r²SCAN with HSE06 band edges predicts that a Si antisite on the Mg site (Si_Mg) in tetragonal Cu₂MgSiS₄ (I4̄2m) has an unpaired-electron count n_unp at a net charge of +2 of 0.00, an unpaired-electron count n_unp at a net charge of +1 of 1, an unpaired-electron count n_unp at a net charge of 0 of 0.00, an unpaired-electron count n_unp at a net charge of -1 of 1 and an unpaired-electron count n_unp at a net charge of -2 of 0.00.

r²SCAN+rVV10 with HSE06 band edges gives In on Sn's site in SnB2O3F2 (P31m) an unpaired-electron count n_unp at a net charge of +1 of 0.00, an unpaired-electron count n_unp at a net charge of 0 of 1 and an unpaired-electron count n_unp at a net charge of -1 of 0.00.

r²SCAN with HSE06 band edges predicts that a Rh self-interstitial (Rhᵢ) in orthorhombic RhSbS₃ (Pnma) (remark: further charges may be stable) has an unpaired-electron count n_unp at a net charge of +3 of 0.00, an unpaired-electron count n_unp at a net charge of +2 of 1, an unpaired-electron count n_unp at a net charge of 0 of 1 and an unpaired-electron count n_unp at a net charge of -1 of 0.00.

r²SCAN+rVV10 with HSE06 band edges predicts that a Cd vacancy (V_Cd) in orthorhombic rubidium cadmium chloride (RbCdCl₃) (Pnma) has an unpaired-electron count n_unp at a net charge of +2 of 0.00, an unpaired-electron count n_unp at a net charge of +1 of 1, an unpaired-electron count n_unp at a net charge of 0 of 0.00, an unpaired-electron count n_unp at a net charge of -1 of 1 and an unpaired-electron count n_unp at a net charge of -2 of 0.00.